First-principles data

At the PET-OMat-S (machine-learned potential) level, SrBe$_{2}$P$_{2}$ (#164) shows a V/N of 17.5 Å^3/atom.
At the LDA level, L12 FePd$_{3}$ (remark: without LO-TO splitting) shows a maximum zone-center phonon frequency (no LO-TO splitting) of 234 cm⁻¹.